Relaxed structures from a DFT study of the Pd vacancy on Si-terminated MnP-type PdSi(011)

They can include metastable forms and reference structures, such as a clean host or a free molecule. Learned potentials proposed many of the starting structures, and made any amorphous part.

A slab (Pd95Si112), relaxed in r2SCAN with the first 80 atoms held:
207
Lattice="11.1664 -14.0693 0 11.1664 14.0693 0 0 0 24" pbc="T T F"
Si 12.149 -9.402 6.5
Si 7.393 -5.885 6.5
Si 12.976 -5.885 6.5
Si 6.565 -2.368 6.5
Si 12.149 -2.368 6.5
Si 17.732 -2.368 6.5
Si 1.809 1.149 6.5
Si 7.393 1.149 6.5
Si 12.976 1.15 6.5
Si 18.559 1.15 6.5
Si 6.566 4.667 6.5
Si 12.149 4.667 6.5
Si 17.732 4.667 6.5
Si 7.393 8.184 6.5
Si 12.976 8.184 6.5
Si 12.149 11.701 6.5
Si 9.357 -11.302 7.569
Si 10.184 -7.784 7.569
Si 15.767 -7.784 7.569
Si 3.774 -4.267 7.569
Si 9.357 -4.267 7.569
Si 14.94 -4.267 7.569
Si 4.601 -0.75 7.569
Si 10.184 -0.75 7.569
Si 15.767 -0.75 7.569
Si 21.351 -0.75 7.569
Si 3.774 2.768 7.569
Si 9.357 2.768 7.569
Si 14.94 2.768 7.569
Si 10.184 6.285 7.569
Si 15.767 6.285 7.569
Si 9.357 9.802 7.569
Pd 11.183 -12.709 8.361
Pd 8.358 -9.191 8.361
Pd 13.942 -9.191 8.361
Pd 5.6 -5.674 8.361
Pd 11.183 -5.674 8.361
Pd 16.766 -5.674 8.361
Pd 2.775 -2.157 8.361
Pd 8.358 -2.157 8.361
Pd 13.942 -2.157 8.361
Pd 19.525 -2.157 8.361
Pd 5.6 1.361 8.361
Pd 11.183 1.361 8.361
Pd 16.766 1.361 8.361
Pd 8.358 4.878 8.361
Pd 13.941 4.878 8.361
Pd 11.183 8.395 8.361
Pd 11.15 -9.821 8.715
Pd 8.391 -6.303 8.715
Pd 13.975 -6.303 8.715
Pd 5.567 -2.786 8.715
Pd 11.15 -2.786 8.715
Pd 16.733 -2.786 8.715
Pd 2.808 0.731 8.715
Pd 8.391 0.731 8.715
Pd 13.974 0.731 8.715
Pd 19.558 0.731 8.715
Pd 5.567 4.248 8.715
Pd 11.15 4.248 8.715
Pd 16.733 4.248 8.715
Pd 8.391 7.766 8.715
Pd 13.974 7.766 8.715
Pd 11.15 11.283 8.715
Si 12.976 -11.228 9.507
Si 6.566 -7.71 9.507
Si 12.149 -7.71 9.507
Si 7.393 -4.193 9.507
Si 12.976 -4.193 9.507
Si 18.559 -4.193 9.507
Si 0.982 -0.676 9.507
Si 6.565 -0.676 9.507
Si 12.149 -0.676 9.507
Si 17.732 -0.676 9.507
Si 7.393 2.841 9.507
Si 12.976 2.841 9.507
Si 18.559 2.841 9.507
Si 6.566 6.359 9.507
Si 12.149 6.359 9.507
Si 12.976 9.876 9.507
Si 9.355 -9.72 10.587
Si 10.181 -6.217 10.579
Si 15.763 -6.215 10.579
Si 3.754 -2.687 10.591
Si 9.367 -2.696 10.579
Si 14.935 -2.69 10.579
Si 4.593 0.823 10.584
Si 10.183 0.825 10.58
Si 15.76 0.837 10.584
Si 21.346 0.834 10.577
Si 3.78 4.343 10.581
Si 9.358 4.348 10.582
Si 14.95 4.362 10.582
Si 10.18 7.887 10.592
Si 15.749 7.876 10.589
Si 9.37 11.365 10.586
Pd 5.624 -4.102 11.336
Pd 11.191 -11.144 11.385
Pd 8.339 -7.627 11.391
Pd 13.928 -7.636 11.372
Pd 11.203 -4.122 11.369
Pd 16.766 -4.115 11.36
Pd 2.765 -0.593 11.381
Pd 8.348 -0.595 11.368
Pd 13.927 -0.592 11.377
Pd 19.515 -0.603 11.351
Pd 5.614 2.92 11.375
Pd 11.192 2.921 11.374
Pd 16.776 2.927 11.387
Pd 8.336 6.438 11.363
Pd 13.925 6.462 11.417
Pd 11.206 9.968 11.404
Pd 11.132 -8.258 11.704
Pd 8.415 -4.747 11.693
Pd 13.988 -4.745 11.697
Pd 5.553 -1.22 11.683
Pd 11.138 -1.23 11.696
Pd 16.707 -1.221 11.691
Pd 2.821 2.296 11.692
Pd 8.409 2.294 11.699
Pd 13.986 2.31 11.709
Pd 19.571 2.292 11.702
Pd 5.55 5.813 11.702
Pd 11.121 5.816 11.687
Pd 16.721 5.82 11.697
Pd 8.405 9.325 11.695
Pd 11.156 12.858 11.657
Pd 13.985 9.39 11.76
Si 7.397 -2.63 12.447
Si 18.527 -2.642 12.448
Si 12.96 -9.666 12.481
Si 12.162 -6.152 12.478
Si 6.555 -6.122 12.48
Si 12.965 -2.633 12.478
Si 0.99 0.884 12.462
Si 6.579 0.885 12.468
Si 12.161 0.882 12.472
Si 17.749 0.882 12.477
Si 7.384 4.41 12.475
Si 12.949 4.413 12.468
Si 18.546 4.407 12.476
Si 6.585 7.93 12.479
Si 12.133 7.948 12.482
Si 13.024 11.458 12.654
Si 4.529 -4.667 13.615
Si 20.48 -1.181 13.62
Si 10.162 -11.757 13.676
Si 14.95 -8.254 13.657
Si 9.367 -8.248 13.677
Si 10.18 -4.742 13.656
Si 15.756 -4.737 13.651
Si 3.781 -1.315 13.704
Si 9.372 -1.221 13.654
Si 14.954 -1.212 13.661
Si 4.59 2.281 13.655
Si 10.172 2.281 13.655
Si 15.762 2.3 13.663
Si 9.388 5.815 13.657
Si 14.938 5.804 13.683
Si 10.242 9.302 13.779
Pd 11.111 11.459 14.142
Pd 5.684 -2.637 14.241
Pd 2.732 0.859 14.234
Pd 13.91 7.887 14.157
Pd 11.239 -9.666 14.302
Pd 8.301 -6.144 14.284
Pd 13.894 -6.148 14.29
Pd 11.235 -2.639 14.292
Pd 16.816 -2.634 14.275
Pd 8.304 0.876 14.281
Pd 13.894 0.89 14.287
Pd 19.464 0.899 14.316
Pd 5.644 4.394 14.284
Pd 11.229 4.364 14.299
Pd 16.812 4.409 14.285
Pd 8.318 7.923 14.276
Pd 11.156 -13.882 14.511
Pd 8.364 -10.361 14.545
Pd 13.96 -10.381 14.538
Pd 11.177 -6.855 14.543
Pd 16.754 -6.862 14.531
Pd 5.571 -6.848 14.531
Pd 8.385 -3.333 14.516
Pd 13.957 -3.337 14.539
Pd 19.522 -3.337 14.498
Pd 5.587 0.16 14.516
Pd 11.172 0.166 14.534
Pd 16.758 0.183 14.541
Pd 8.364 3.684 14.534
Pd 13.945 3.696 14.543
Pd 11.192 7.2 14.507
Si 1.796 -1.482 15.037
Si 12.143 -11.809 15.278
Si 13.023 -8.255 15.336
Si 7.407 -8.238 15.325
Si 6.49 -4.71 15.264
Si 12.118 -4.737 15.333
Si 17.707 -4.739 15.315
Si 7.442 -1.219 15.337
Si 13.013 -1.216 15.331
Si 18.598 -1.236 15.339
Si 6.519 2.281 15.324
Si 12.1 2.285 15.336
Si 17.688 2.311 15.342
Si 7.436 5.811 15.296
Si 12.94 5.705 15.471
Si 13.011 7.785 16.367

A slab (Pd95Si112), relaxed in r2SCAN with the first 80 atoms held:
207
Lattice="11.1664 -14.0693 0 11.1664 14.0693 0 0 0 24" pbc="T T F"
Si 12.149 -9.402 6.5
Si 7.393 -5.885 6.5
Si 12.976 -5.885 6.5
Si 6.565 -2.368 6.5
Si 12.149 -2.368 6.5
Si 17.732 -2.368 6.5
Si 1.809 1.149 6.5
Si 7.393 1.149 6.5
Si 12.976 1.15 6.5
Si 18.559 1.15 6.5
Si 6.566 4.667 6.5
Si 12.149 4.667 6.5
Si 17.732 4.667 6.5
Si 7.393 8.184 6.5
Si 12.976 8.184 6.5
Si 12.149 11.701 6.5
Si 9.357 -11.302 7.569
Si 10.184 -7.784 7.569
Si 15.767 -7.784 7.569
Si 3.774 -4.267 7.569
Si 9.357 -4.267 7.569
Si 14.94 -4.267 7.569
Si 4.601 -0.75 7.569
Si 10.184 -0.75 7.569
Si 15.767 -0.75 7.569
Si 21.351 -0.75 7.569
Si 3.774 2.768 7.569
Si 9.357 2.768 7.569
Si 14.94 2.768 7.569
Si 10.184 6.285 7.569
Si 15.767 6.285 7.569
Si 9.357 9.802 7.569
Pd 11.183 -12.709 8.361
Pd 8.358 -9.191 8.361
Pd 13.942 -9.191 8.361
Pd 5.6 -5.674 8.361
Pd 11.183 -5.674 8.361
Pd 16.766 -5.674 8.361
Pd 2.775 -2.157 8.361
Pd 8.358 -2.157 8.361
Pd 13.942 -2.157 8.361
Pd 19.525 -2.157 8.361
Pd 5.6 1.361 8.361
Pd 11.183 1.361 8.361
Pd 16.766 1.361 8.361
Pd 8.358 4.878 8.361
Pd 13.941 4.878 8.361
Pd 11.183 8.395 8.361
Pd 11.15 -9.821 8.715
Pd 8.391 -6.303 8.715
Pd 13.975 -6.303 8.715
Pd 5.567 -2.786 8.715
Pd 11.15 -2.786 8.715
Pd 16.733 -2.786 8.715
Pd 2.808 0.731 8.715
Pd 8.391 0.731 8.715
Pd 13.974 0.731 8.715
Pd 19.558 0.731 8.715
Pd 5.567 4.248 8.715
Pd 11.15 4.248 8.715
Pd 16.733 4.248 8.715
Pd 8.391 7.766 8.715
Pd 13.974 7.766 8.715
Pd 11.15 11.283 8.715
Si 12.976 -11.228 9.507
Si 6.566 -7.71 9.507
Si 12.149 -7.71 9.507
Si 7.393 -4.193 9.507
Si 12.976 -4.193 9.507
Si 18.559 -4.193 9.507
Si 0.982 -0.676 9.507
Si 6.565 -0.676 9.507
Si 12.149 -0.676 9.507
Si 17.732 -0.676 9.507
Si 7.393 2.841 9.507
Si 12.976 2.841 9.507
Si 18.559 2.841 9.507
Si 6.566 6.359 9.507
Si 12.149 6.359 9.507
Si 12.976 9.876 9.507
Si 9.335 -9.733 10.573
Si 10.176 -6.221 10.591
Si 15.765 -6.208 10.589
Si 3.771 -2.681 10.593
Si 9.359 -2.703 10.581
Si 14.938 -2.701 10.582
Si 4.6 0.826 10.587
Si 10.18 0.824 10.577
Si 15.756 0.824 10.584
Si 21.326 0.803 10.577
Si 14.942 4.338 10.583
Si 3.783 4.352 10.581
Si 9.356 4.351 10.579
Si 10.188 7.879 10.591
Si 15.765 7.855 10.586
Si 9.37 11.395 10.591
Pd 11.197 -11.157 11.255
Pd 8.347 -7.659 11.403
Pd 13.925 -7.634 11.397
Pd 5.612 -4.12 11.379
Pd 11.196 -4.124 11.375
Pd 16.782 -4.115 11.385
Pd 2.759 -0.584 11.381
Pd 8.352 -0.6 11.362
Pd 13.908 -0.606 11.351
Pd 19.511 -0.589 11.391
Pd 5.618 2.926 11.377
Pd 11.181 2.922 11.364
Pd 16.774 2.924 11.368
Pd 8.35 6.445 11.38
Pd 13.932 6.429 11.381
Pd 11.202 9.986 11.398
Pd 11.132 -8.279 11.707
Pd 8.405 -4.754 11.704
Pd 13.993 -4.74 11.708
Pd 5.552 -1.226 11.689
Pd 11.128 -1.227 11.693
Pd 16.71 -1.247 11.678
Pd 2.831 2.304 11.674
Pd 8.404 2.3 11.698
Pd 13.979 2.284 11.684
Pd 19.555 2.287 11.728
Pd 5.552 5.816 11.709
Pd 11.134 5.82 11.699
Pd 16.726 5.809 11.691
Pd 8.416 9.346 11.715
Pd 13.991 9.32 11.684
Pd 11.135 12.9 11.746
Si 17.718 0.874 12.425
Si 12.954 -9.677 12.477
Si 6.577 -6.158 12.49
Si 12.159 -6.156 12.479
Si 7.376 -2.628 12.473
Si 12.964 -2.628 12.483
Si 18.557 -2.616 12.498
Si 0.988 0.934 12.547
Si 6.577 0.879 12.462
Si 12.154 0.89 12.47
Si 7.379 4.412 12.485
Si 12.956 4.389 12.463
Si 18.532 4.376 12.538
Si 6.585 7.926 12.477
Si 12.163 7.927 12.48
Si 12.988 11.465 12.485
Si 10.163 -11.724 13.444
Si 14.945 -1.24 13.633
Si 9.351 -8.3 13.7
Si 14.947 -8.263 13.694
Si 4.599 -4.757 13.666
Si 10.162 -4.748 13.661
Si 15.759 -4.71 13.679
Si 3.735 -1.224 13.709
Si 9.361 -1.22 13.651
Si 20.606 -1.061 13.688
Si 4.562 2.301 13.653
Si 10.165 2.305 13.656
Si 15.791 2.279 13.697
Si 9.371 5.843 13.673
Si 14.962 5.799 13.67
Si 10.152 9.382 13.671
Pd 2.68 0.862 14.241
Pd 11.197 -9.683 14.341
Pd 8.305 -6.178 14.31
Pd 13.889 -6.153 14.294
Pd 5.653 -2.628 14.265
Pd 11.224 -2.636 14.285
Pd 16.84 -2.627 14.3
Pd 8.296 0.887 14.277
Pd 13.886 0.873 14.255
Pd 5.642 4.405 14.303
Pd 11.232 4.411 14.28
Pd 16.787 4.388 14.253
Pd 13.896 7.89 14.307
Pd 8.313 7.972 14.308
Pd 11.261 11.464 14.261
Pd 13.907 -10.384 14.549
Pd 11.156 -6.86 14.536
Pd 16.764 -6.833 14.543
Pd 2.845 -3.364 14.457
Pd 8.37 -3.346 14.531
Pd 5.571 0.177 14.515
Pd 11.159 0.177 14.527
Pd 16.768 0.186 14.456
Pd 8.367 3.707 14.543
Pd 13.947 3.673 14.518
Pd 5.591 -6.861 14.56
Pd 13.942 -3.342 14.556
Pd 19.571 -3.2 14.586
Pd 19.536 3.515 14.566
Pd 11.175 7.247 14.552
Si 0.606 -0.392 15.007
Si 11.921 -11.997 15.112
Pd 20.784 0.853 15.219
Si 12.157 9.406 15.242
Si 7.391 -8.379 15.264
Si 12.984 -8.267 15.3
Si 6.532 -4.733 15.316
Si 12.1 -4.74 15.333
Si 17.734 -4.672 15.294
Si 7.407 -1.221 15.314
Si 13.01 -1.21 15.307
Si 6.51 2.29 15.307
Si 12.117 2.29 15.322
Si 7.429 5.832 15.335
Si 13.016 5.79 15.315
Si 18.756 -0.915 15.377
Si 18.451 1.576 15.386

A slab (Pd95Si112), relaxed in r2SCAN with the first 80 atoms held:
207
Lattice="11.1664 -14.0693 0 11.1664 14.0693 0 0 0 24" pbc="T T F"
Si 12.149 -9.402 6.5
Si 7.393 -5.885 6.5
Si 12.976 -5.885 6.5
Si 6.565 -2.368 6.5
Si 12.149 -2.368 6.5
Si 17.732 -2.368 6.5
Si 1.809 1.149 6.5
Si 7.393 1.149 6.5
Si 12.976 1.15 6.5
Si 18.559 1.15 6.5
Si 6.566 4.667 6.5
Si 12.149 4.667 6.5
Si 17.732 4.667 6.5
Si 7.393 8.184 6.5
Si 12.976 8.184 6.5
Si 12.149 11.701 6.5
Si 9.357 -11.302 7.569
Si 10.184 -7.784 7.569
Si 15.767 -7.784 7.569
Si 3.774 -4.267 7.569
Si 9.357 -4.267 7.569
Si 14.94 -4.267 7.569
Si 4.601 -0.75 7.569
Si 10.184 -0.75 7.569
Si 15.767 -0.75 7.569
Si 21.351 -0.75 7.569
Si 3.774 2.768 7.569
Si 9.357 2.768 7.569
Si 14.94 2.768 7.569
Si 10.184 6.285 7.569
Si 15.767 6.285 7.569
Si 9.357 9.802 7.569
Pd 11.183 -12.709 8.361
Pd 8.358 -9.191 8.361
Pd 13.942 -9.191 8.361
Pd 5.6 -5.674 8.361
Pd 11.183 -5.674 8.361
Pd 16.766 -5.674 8.361
Pd 2.775 -2.157 8.361
Pd 8.358 -2.157 8.361
Pd 13.942 -2.157 8.361
Pd 19.525 -2.157 8.361
Pd 5.6 1.361 8.361
Pd 11.183 1.361 8.361
Pd 16.766 1.361 8.361
Pd 8.358 4.878 8.361
Pd 13.941 4.878 8.361
Pd 11.183 8.395 8.361
Pd 11.15 -9.821 8.715
Pd 8.391 -6.303 8.715
Pd 13.975 -6.303 8.715
Pd 5.567 -2.786 8.715
Pd 11.15 -2.786 8.715
Pd 16.733 -2.786 8.715
Pd 2.808 0.731 8.715
Pd 8.391 0.731 8.715
Pd 13.974 0.731 8.715
Pd 19.558 0.731 8.715
Pd 5.567 4.248 8.715
Pd 11.15 4.248 8.715
Pd 16.733 4.248 8.715
Pd 8.391 7.766 8.715
Pd 13.974 7.766 8.715
Pd 11.15 11.283 8.715
Si 12.976 -11.228 9.507
Si 6.566 -7.71 9.507
Si 12.149 -7.71 9.507
Si 7.393 -4.193 9.507
Si 12.976 -4.193 9.507
Si 18.559 -4.193 9.507
Si 0.982 -0.676 9.507
Si 6.565 -0.676 9.507
Si 12.149 -0.676 9.507
Si 17.732 -0.676 9.507
Si 7.393 2.841 9.507
Si 12.976 2.841 9.507
Si 18.559 2.841 9.507
Si 6.566 6.359 9.507
Si 12.149 6.359 9.507
Si 12.976 9.876 9.507
Si 9.369 -9.745 10.593
Si 10.183 -6.226 10.58
Si 15.759 -6.217 10.582
Si 3.769 -2.687 10.596
Si 9.362 -2.696 10.579
Si 14.932 -2.69 10.579
Si 4.595 0.825 10.585
Si 10.187 0.837 10.579
Si 15.76 0.831 10.581
Si 21.363 0.811 10.584
Si 3.777 4.348 10.585
Si 14.946 4.34 10.581
Si 9.358 4.356 10.583
Si 10.183 7.865 10.583
Si 15.771 7.856 10.583
Si 9.388 11.368 10.583
Pd 16.767 -4.118 11.349
Pd 19.498 -0.615 11.315
Pd 11.193 -11.183 11.416
Pd 8.348 -7.644 11.376
Pd 13.923 -7.635 11.386
Pd 5.629 -4.114 11.352
Pd 11.195 -4.124 11.366
Pd 2.759 -0.591 11.37
Pd 8.359 -0.588 11.355
Pd 13.919 -0.59 11.372
Pd 5.611 2.922 11.38
Pd 11.194 2.932 11.373
Pd 16.778 2.92 11.382
Pd 13.935 6.43 11.369
Pd 8.35 6.453 11.383
Pd 11.207 9.948 11.385
Pd 11.136 -8.278 11.72
Pd 8.418 -4.747 11.693
Pd 13.98 -4.741 11.697
Pd 5.55 -1.219 11.687
Pd 11.134 -1.219 11.696
Pd 16.699 -1.219 11.694
Pd 2.818 2.3 11.678
Pd 8.41 2.31 11.699
Pd 13.986 2.302 11.705
Pd 19.572 2.275 11.705
Pd 5.552 5.816 11.704
Pd 11.132 5.824 11.709
Pd 16.72 5.812 11.702
Pd 14.003 9.305 11.671
Pd 8.417 9.354 11.712
Pd 11.139 12.828 11.726
Si 12.965 -9.678 12.495
Si 6.588 -6.15 12.477
Si 12.159 -6.154 12.484
Si 7.391 -2.618 12.454
Si 12.954 -2.631 12.471
Si 18.504 -2.641 12.469
Si 1.014 0.851 12.537
Si 6.592 0.881 12.456
Si 12.155 0.898 12.478
Si 17.742 0.879 12.481
Si 7.384 4.418 12.483
Si 12.957 4.409 12.483
Si 18.548 4.395 12.476
Si 6.59 7.935 12.478
Si 12.177 7.917 12.479
Si 12.972 11.439 12.498
Si 20.502 -1.193 13.548
Si 4.619 -4.761 13.631
Si 15.75 -4.72 13.641
Si 9.371 -1.2 13.645
Si 10.175 -11.842 13.709
Si 9.379 -8.278 13.676
Si 14.958 -8.237 13.679
Si 10.18 -4.738 13.655
Si 3.724 -1.209 13.739
Si 14.933 -1.2 13.654
Si 4.604 2.335 13.662
Si 10.175 2.342 13.664
Si 15.735 2.322 13.665
Si 14.943 5.848 13.674
Si 9.382 5.892 13.679
Si 10.211 9.485 13.687
Pd 5.684 -2.621 14.242
Pd 2.791 0.919 14.223
Pd 11.236 -9.723 14.323
Pd 8.319 -6.156 14.289
Pd 13.891 -6.136 14.289
Pd 11.227 -2.619 14.288
Pd 16.791 -2.619 14.287
Pd 8.314 0.908 14.279
Pd 13.875 0.908 14.299
Pd 19.444 0.877 14.322
Pd 5.664 4.431 14.311
Pd 16.81 4.414 14.284
Pd 11.223 4.467 14.316
Pd 13.886 7.938 14.322
Pd 8.317 7.99 14.3
Pd 2.906 -3.328 14.433
Pd 8.37 -10.39 14.534
Pd 11.171 -6.873 14.543
Pd 16.764 -6.822 14.539
Pd 8.385 -3.33 14.515
Pd 13.945 -3.325 14.536
Pd 22.3 0.012 14.518
Pd 5.603 0.189 14.507
Pd 11.161 0.204 14.54
Pd 16.723 0.202 14.544
Pd 8.378 3.74 14.547
Pd 13.962 -10.342 14.565
Pd 5.605 -6.853 14.556
Pd 19.513 -3.276 14.573
Pd 13.934 3.728 14.556
Pd 11.157 7.343 14.57
Si 12.177 -11.941 15.234
Si 12.118 9.649 15.214
Si 7.439 -8.262 15.335
Si 13.004 -8.249 15.331
Si 6.53 -4.709 15.303
Si 12.11 -4.734 15.327
Si 7.425 -1.21 15.312
Si 12.998 -1.204 15.324
Si 18.568 -1.193 15.34
Si 6.533 2.305 15.318
Si 12.097 2.327 15.346
Si 17.674 2.32 15.335
Si 7.448 5.871 15.33
Si 12.983 5.879 15.302
Si 10.635 11.51 15.28
Si 17.672 -4.698 15.356

A slab (Pd95Si112), relaxed in r2SCAN with the first 80 atoms held:
207
Lattice="11.1664 -14.0693 0 11.1664 14.0693 0 0 0 24" pbc="T T F"
Si 12.149 -9.402 6.5
Si 7.393 -5.885 6.5
Si 12.976 -5.885 6.5
Si 6.565 -2.368 6.5
Si 12.149 -2.368 6.5
Si 17.732 -2.368 6.5
Si 1.809 1.149 6.5
Si 7.393 1.149 6.5
Si 12.976 1.15 6.5
Si 18.559 1.15 6.5
Si 6.566 4.667 6.5
Si 12.149 4.667 6.5
Si 17.732 4.667 6.5
Si 7.393 8.184 6.5
Si 12.976 8.184 6.5
Si 12.149 11.701 6.5
Si 9.357 -11.302 7.569
Si 10.184 -7.784 7.569
Si 15.767 -7.784 7.569
Si 3.774 -4.267 7.569
Si 9.357 -4.267 7.569
Si 14.94 -4.267 7.569
Si 4.601 -0.75 7.569
Si 10.184 -0.75 7.569
Si 15.767 -0.75 7.569
Si 21.351 -0.75 7.569
Si 3.774 2.768 7.569
Si 9.357 2.768 7.569
Si 14.94 2.768 7.569
Si 10.184 6.285 7.569
Si 15.767 6.285 7.569
Si 9.357 9.802 7.569
Pd 11.183 -12.709 8.361
Pd 8.358 -9.191 8.361
Pd 13.942 -9.191 8.361
Pd 5.6 -5.674 8.361
Pd 11.183 -5.674 8.361
Pd 16.766 -5.674 8.361
Pd 2.775 -2.157 8.361
Pd 8.358 -2.157 8.361
Pd 13.942 -2.157 8.361
Pd 19.525 -2.157 8.361
Pd 5.6 1.361 8.361
Pd 11.183 1.361 8.361
Pd 16.766 1.361 8.361
Pd 8.358 4.878 8.361
Pd 13.941 4.878 8.361
Pd 11.183 8.395 8.361
Pd 11.15 -9.821 8.715
Pd 8.391 -6.303 8.715
Pd 13.975 -6.303 8.715
Pd 5.567 -2.786 8.715
Pd 11.15 -2.786 8.715
Pd 16.733 -2.786 8.715
Pd 2.808 0.731 8.715
Pd 8.391 0.731 8.715
Pd 13.974 0.731 8.715
Pd 19.558 0.731 8.715
Pd 5.567 4.248 8.715
Pd 11.15 4.248 8.715
Pd 16.733 4.248 8.715
Pd 8.391 7.766 8.715
Pd 13.974 7.766 8.715
Pd 11.15 11.283 8.715
Si 12.976 -11.228 9.507
Si 6.566 -7.71 9.507
Si 12.149 -7.71 9.507
Si 7.393 -4.193 9.507
Si 12.976 -4.193 9.507
Si 18.559 -4.193 9.507
Si 0.982 -0.676 9.507
Si 6.565 -0.676 9.507
Si 12.149 -0.676 9.507
Si 17.732 -0.676 9.507
Si 7.393 2.841 9.507
Si 12.976 2.841 9.507
Si 18.559 2.841 9.507
Si 6.566 6.359 9.507
Si 12.149 6.359 9.507
Si 12.976 9.876 9.507
Si 9.364 -9.734 10.583
Si 10.178 -6.211 10.577
Si 15.771 -6.214 10.589
Si 3.758 -2.667 10.604
Si 9.361 -2.697 10.58
Si 14.949 -2.701 10.579
Si 4.582 0.81 10.586
Si 10.191 0.83 10.58
Si 15.762 0.817 10.582
Si 21.367 0.821 10.596
Si 9.369 4.341 10.582
Si 14.947 4.338 10.575
Si 3.777 4.351 10.581
Si 10.178 7.84 10.557
Si 15.762 7.864 10.58
Si 9.364 11.383 10.584
Pd 19.5 -0.602 11.339
Pd 5.605 2.912 11.349
Pd 11.218 9.965 11.318
Pd 11.191 -11.148 11.378
Pd 8.345 -7.635 11.37
Pd 13.934 -7.628 11.394
Pd 5.613 -4.114 11.362
Pd 11.198 -4.12 11.368
Pd 16.79 -4.127 11.378
Pd 2.745 -0.591 11.413
Pd 8.359 -0.595 11.359
Pd 13.925 -0.605 11.37
Pd 11.199 2.924 11.383
Pd 16.777 2.921 11.37
Pd 8.343 6.419 11.368
Pd 13.934 6.429 11.359
Pd 11.137 -8.256 11.691
Pd 8.409 -4.741 11.698
Pd 13.993 -4.737 11.703
Pd 5.548 -1.226 11.692
Pd 11.139 -1.226 11.695
Pd 16.714 -1.239 11.694
Pd 2.798 2.303 11.659
Pd 8.415 2.298 11.694
Pd 13.989 2.29 11.697
Pd 19.569 2.292 11.688
Pd 5.554 5.81 11.709
Pd 11.136 5.821 11.713
Pd 16.713 5.814 11.698
Pd 8.415 9.307 11.704
Pd 13.999 9.332 11.697
Pd 11.132 12.892 11.781
Si 6.594 0.874 12.449
Si 17.728 0.881 12.449
Si 12.965 -9.673 12.46
Si 6.58 -6.147 12.472
Si 12.159 -6.147 12.48
Si 7.376 -2.622 12.468
Si 12.963 -2.632 12.48
Si 18.574 -2.632 12.518
Si 12.162 0.884 12.478
Si 7.364 4.391 12.488
Si 12.968 4.401 12.476
Si 18.541 4.402 12.467
Si 6.588 7.917 12.504
Si 12.205 7.91 12.487
Si 12.966 11.474 12.539
Si 0.926 0.906 12.657
Si 10.186 9.286 13.461
Si 4.588 -4.749 13.645
Si 15.754 -4.725 13.639
Si 9.369 -1.217 13.647
Si 20.573 -1.166 13.61
Si 4.645 2.339 13.626
Si 10.174 -11.878 13.708
Si 9.366 -8.273 13.652
Si 14.97 -8.232 13.686
Si 10.175 -4.737 13.656
Si 14.948 -1.218 13.658
Si 10.164 2.306 13.665
Si 15.745 2.309 13.661
Si 9.346 5.817 13.668
Si 14.938 5.824 13.668
Si 3.72 -1.242 13.775
Pd 2.843 0.91 14.147
Pd 11.228 -9.694 14.232
Pd 11.155 11.327 14.167
Pd 8.313 -6.159 14.282
Pd 13.883 -6.144 14.286
Pd 5.659 -2.628 14.267
Pd 11.231 -2.628 14.288
Pd 16.828 -2.628 14.29
Pd 8.305 0.883 14.276
Pd 13.887 0.89 14.292
Pd 19.438 0.872 14.253
Pd 5.656 4.425 14.329
Pd 11.221 4.405 14.286
Pd 16.813 4.404 14.277
Pd 13.895 7.904 14.355
Pd 8.349 7.955 14.366
Pd 8.37 -10.395 14.509
Pd 13.97 -10.359 14.511
Pd 5.596 -6.863 14.536
Pd 11.161 -6.864 14.539
Pd 2.846 -3.355 14.494
Pd 8.375 -3.341 14.523
Pd 13.952 -3.334 14.542
Pd 5.602 0.185 14.503
Pd 11.166 0.183 14.538
Pd 16.733 0.197 14.521
Pd 13.941 3.705 14.548
Pd 11.155 7.217 14.534
Pd 16.769 -6.825 14.564
Pd 8.36 3.701 14.552
Pd 19.539 -3.328 14.701
Si 12.164 -12.017 15.038
Si 7.436 -8.272 15.323
Si 12.982 -8.286 15.276
Si 6.525 -4.733 15.299
Si 12.106 -4.736 15.332
Si 7.419 -1.22 15.316
Si 13.007 -1.217 15.332
Si 18.612 -1.187 15.277
Si 12.108 2.302 15.333
Si 17.676 2.313 15.342
Si 12.976 5.833 15.333
Si 17.587 -4.696 15.443
Si 6.525 2.284 15.351
Si 7.429 5.834 15.357
Si 12.209 9.416 15.373
Si 9.951 9.383 15.968
